CaLaAsSe (R3m); r2SCAN+rVV10; formation energy: -2.02 eV/atom